DFT results

With r2SCAN ΔSCF, we obtain for an O atom (neighbours Zn at 1.86 Å (which has 4 O), Zn at 1.88 Å (4 O), In at 2.05 Å (5 O); 2.45 Å from the defect) at interstitial H (charge -1; as H on metal; nearest metals In at 1.9 Å, In at 2.1 Å, In at 3.0 Å, Zn at 3.3 Å and Ga at 3.6 Å) in amorphous oxide with a metal composition of In:Ga:Zn = 4:2:3 (remark: not checked against measurements; a learned potential made the glass; usually not the lowest form at this charge; without the cell's charged background, about 0.2 eV higher per unit of positive charge) an O 1s core-level shift (CLS) from the mean O binding energy in the pristine film of -0.63 eV.

With ωB97M-V/SMD//B3LYP-D4, we obtain for the aqueous cleavage of the Si-H bond of Si(SiH3)3-H (a cluster model of silicon) by HO2⁻ (keeping its O-O bond) (3 further explicit waters, etchant at 1 mol/L, associative path) (remark: this method missed its lab check) a free energy of the pre-reaction complex with respect to the isolated reactants at 25 °C of 22.6 kJ/mol, a ΔG_TS1 relative to the sum of the isolated reactants (Si–O bond making, T = 25 °C) of 34.1 kJ/mol, a Gibbs free energy of the intermediate (adduct) relative to the separated reactants at 25 °C of 22.6 kJ/mol, a relative Gibbs energy of TS2 (Si-H cleavage and H transfer, 25 °C, separated reactants = 0) of 83.9 kJ/mol and a ΔG_PC relative to isolated reactants (T = 25 °C) of -23.7 kJ/mol.

With r2SCAN with semicore states, we obtain for an O atom (bonded to 2 In and 1 Ga at 1.81 to 2.14 Å) in amorphous oxide with a metal composition of In:Ga:Zn = 2:2:1 (defect-free, quenched sample 8) (remark: such values missed their lab check; a learned potential made the glass; the sign means little, as η is near 1) a ¹⁷O NMR quadrupolar coupling parameter C_Q of 4.22 MHz.

Calculations on a La atom occupying a Zr lattice site in ZrSiO4 (space group I41/amd) (in its lowest form at each charge) with HSEsol (remark: not checked against measurements) yield a trace of the relaxation volume tensor for q = -1, E_F at the VBM of 17.1 Å3, a relaxation volume in charge state -1 with the Fermi level at the conduction band minimum of 13.1 Å3, a sensitivity of the defect formation energy to biaxial tensile strain in the (001) plane, charge state -1, electron chemical potential at the VBM of -336 meV/% and a formation energy change per unit tensile strain under [100] uniaxial stress, q = -1, E_F at the valence band maximum of -159 meV/%.

Calculations on vacancy-compensated Sc-doped Pca2₁ ZrO2, Sc on 6.25% of cation sites and vacancies on 1.56% of O sites ((001) film at -3% biaxial strain, one quasi-random Zr30Sc2O63 cell, uniform polarization reversal through the tetragonal structure) with r2SCAN+rVV10 yield a mean anion travel with respect to the cation sublattice of 0.586 Å and a mean effective charge of an anion over its switching displacement of -2.08 e.

Calculations on CH3NCH* dissociation into CH3NC* and H* on the Si-terminated C49-TiSi2(021) surface (a < c < b) with rev-vdW-DF2 yield a d(C–H) at the transition state for the bond being cleaved of 1.59 Å, a ν‡ (magnitude of the imaginary frequency, fixed slab) of 929 1/cm, a net Bader charge of the adsorbate at the transition state of -2.01 e and a change in forward activation energy on including zero-point energy of -0.17 eV.

With RPBE//rev-vdW-DF2, we obtain for the reaction Cu(hfac)2* → Cu(hfac)* + hfac* on Al-terminated θ-CuAl2(001) precovered with 3.8 CH3 per nm² (1.83 nm² cell, hfac: hexafluoroacetylacetonate) (remark: the surface itself rearranges; it may split as it lands; the saddle has no imaginary mode on a rigid slab; the search may have missed a lower arrangement of the layer) a forward activation barrier from the adsorbed reactant of 0.15 eV.

Calculations on O vacancy near the amorphous SiO2/amorphous InGaZnO4 interface (model 2) (2.3 Å into the amorphous InGaZnO4 from interface 1) with TASK (remark: one site in one model; one charge is only metastable; the glass itself may hold the carrier; the defect moves or rebonds away from this site; includes a wider rearrangement of the stack; an unsure charge correction; a lower structure may be missing; the same calculation in HSE06 missed its lab check) yield an ε(+2/0) − E_VBM, a-InGaZnO4 of 2.64 eV.

Calculations on a C atom (bonded to 3 H and C) of intact adsorbed RuCpEt(CO)2 on pristine ruthenium (0001) substrate (coverage 0.99 per nm²) with r2SCAN on r2SCAN+rVV10 geometries (remark: at best metastable, as a reacted form is lower; the hole is probably overscreened in this small cell; a charge-transfer final state, so the main line may lie higher) yield a Q_Bader of C (final state, incl. core-hole charge) of -1.11 e and a core-hole-induced increase in the adsorbate's Bader electron count (overestimates CT) of 0.67.

With r2SCAN, we obtain for a single Mg interstitial in amorphous SiO2 containing one OH group for every six Si atoms (charge +1, Fermi level at mid-gap, mean over cells' lowest sites) (remark: not checked against measurements; the glass is a bond-switching model) a heat of solution relative to bulk Mg of 0.10 eV and a dissolution energy with respect to a free Mg atom of -1.61 eV.

Calculations on the first transition state of Ge-O bond breaking in the aqueous etching of GeO2 by HCl (modeled with the GeCl3-OGeH3 cluster) (3 further explicit waters, etchant at 1 mol/L, its parts already together, associative path; at this point: Ge-Cl forms) with ωB97M-V/SMD//B3LYP-D4 yield a Wiberg bond order between the central Ge and the leaving O of 0.80, an IAO partial charge of the central Ge of 1.20 e, an IAO charge on the leaving O of -0.89 e and a forming-bond Ge–Cl Wiberg index of 0.21.

With r2SCAN ΔSCF on r2SCAN+rVV10 geometries, we obtain for an O atom (in a molecule with no bond to the surface; bonded to H and C; accepting an H bond from O, donating an H bond to O) of intact adsorbed EtOH on OH-terminated amorphous SiO2 (4.1 OH nm⁻²) (coverage 0.69 per nm²) (remark: not checked against measurements; one small patch, and a learned potential made the glass; the surface is metastable, as it has a lower form) a core-level O 1s binding-energy shift (relative to O bonded to H and C in gaseous EtOH) of -0.20 eV, an initial-state part of the O 1s shift (relative to O bonded to H and C in gaseous EtOH) of 1.01 eV and a final-state (screening) part of the O 1s shift (relative to O bonded to H and C in gaseous EtOH) of -1.21 eV.

Calculations on a freestanding 0.68-nm-thick (110)-oriented thin film of MoSi2 (space group I4/mmm) (3 atomic layers, with 5.6 O atoms/nm² adsorbed in an ordered layer on the top face, 300 K, current along [1-1-1]) with r2SCAN (remark: not checked against measurements) yield a G_ball/W of 3.34 G₀/nm, a specific ballistic conductance G_b/A of 0.381 ×10¹⁵ S/m², a per-area ballistic conductance ratio (G/A)/(G/A)_bulk of 2.82, a conductivity relative to bulk at the same constant relaxation time of 1.72 and a fraction of the adsorbate-free film's ballistic conductance along the same lattice direction of 0.672.

With ωB97M-V//ωB97X-D3(BJ), we obtain for the gas-phase dissociation NtBu⁻ → tBu⁻ + N (parent molecule: tert-butylnitrene) (remark: not checked against measurements) a fragmentation energy at 0 K of 3.53 eV.

With r2SCAN, we obtain for C (space group Fd-3m) (in compression along [100], other stresses relaxed) a true stress in compression at 0.8% strain of 8.82 GPa, a true stress in compression at 2% strain of 22.2 GPa, a true stress in compression at 4% strain of 44.8 GPa, a true stress in compression at 6% strain of 67.8 GPa, a true stress in compression at 8% strain of 90.9 GPa and a true stress in compression at 10% strain of 114.0 GPa.

With ωB97M-V//ωB97X-D3(BJ), we obtain for the gas-phase dissociative ionization e⁻ + SnMe2(OMe) → SnMe2 + OCH3⁺ (rearranged) + 2 e⁻ (remark: not checked against measurements) a thermodynamic threshold (T = 0 K) of 9.37 eV.

With r2SCAN+rVV10, we obtain for a free-standing HfO2 slab (parent phase: polar orthorhombic Pca21, orientation: (101), cation layers: 8) (polar axis c, with 3 × (O replaced by NH) on each face per 36 Å² cell) (remark: not checked against measurements; it may have no barrier to the lower form; only metastable) a mean bond length of N bound to 4 cations (inside the film) of 2.13 Å and a mean Bader charge of N bound to 4 cations (inside the film) of -1.66 e.

Calculations on zinc-blende SiC (3C, F-43m) with 6.25% Te substitution on the Si sublattice (3.0×10²¹ dopants/cm³) (periodic array of neutral dopants, at the undoped r2SCAN lattice, no spin-orbit coupling) with LAK on r2SCAN geometries (remark: the same calculation in HSE06 missed its lab check) yield a theoretical band-gap change ΔE_g for jellium electron doping of the pure host to the same carrier concentration of -0.204 eV, an electron effective mass from the plasma frequency (undoped host in jellium, same n) of 0.457 m₀ and an unscreened ω_p of the jellium-compensated pristine host at equal electron concentration of 4.27 eV.

Calculations on Si DB with Si_2O backbonding near the interface of HfO2/SiO2/Si(001) (0.6 Å into the Si from interface 1, the upper (001) face of Si against SiO2, total charge 0, reaction: Si-F + H2O → Si-OH + HF) with HSE06 (remark: one path at one site in one model; not checked against measurements) yield a forward energy barrier of 1.27 eV, a backward barrier of 2.86 eV and a ΔE = E_final − E_initial of -1.59 eV.

With ωB97M-V//ωB97X-D3(BJ), we obtain for the gas-phase dissociation MgCl(OSiMe3)⁻ → Mg(OSiMe3) + Cl⁻ (remark: not checked against measurements) a fragmentation energy at 0 K of 2.04 eV.

Calculations on the reaction O-H* + BuCCH → O-(BuCCH·H)* (BuCCH = 1-hexyne) on amorphous Al2O3 surface with an OH density of 7.2 nm⁻² (1.11 nm² cell) with rev-vdW-DF2//r2SCAN+rVV10 (remark: r2SCAN+rVV10 missed its lab check on barriers; includes a surface proton's move; one patch of a glass that a learned potential made; other bonds change too; the slab has a lower form) yield an activation barrier from the adsorbed state of 1.33 eV.

Calculations on an O atom (bonded to 2 In and 1 Ga; 2.70 Å from the defect) at interstitial H (charge -1; as a hydroxyl; nearest metals Ga at 2.5 Å, Ga at 2.6 Å, Ga at 2.6 Å, Ga at 2.6 Å and In at 2.6 Å) in amorphous oxide with a metal composition of In:Ga:Zn = 1:2:1 with r2SCAN (remark: not checked against measurements; a learned potential made the glass; metals trap two of the electrons, and in HSE06 such forms are almost never as stable as charge +1; without the cell's charged background, about 0.2 eV higher per unit of positive charge; with the core hole its sign may differ) yield an initial-state O 1s core-level shift (CLS) from the mean O binding energy in the defect-free film of -0.46 eV and an initial-state chemical shift of the O 1s XPS binding energy from the same atom's defect-free value of -0.21 eV.

With PBEsol, we obtain for the anatase polymorph of SnO2 (stress-free) (remark: the same calculation in r2SCAN+rVV10 missed its lab check) a total energy referenced to the rutile polymorph of 221.5 meV per formula unit.

Calculations on the reaction [C5H6N]* + Ru(tmm)(CO)3 → [C5H6N]Ru(tmm)(CO)2* + CO (Ru(tmm)(CO)3 = tricarbonyl(trimethylenemethane)ruthenium) at a full inhibitor layer of pyridine (bound by pyridine + H* → C5H6N*; 1.4 per nm²), less one molecule per cell, on amorphous TiO2 surface with an OH density of 4.1 nm⁻² (1.46 nm² cell) with rev-vdW-DF2//r2SCAN+rVV10 (remark: not checked against measurements; an unconfirmed saddle; one patch of a glass that a learned potential made) yield an apparent barrier (transition state vs. separated reactants) of 1.50 eV and an activation barrier from the adsorbed state of 2.06 eV.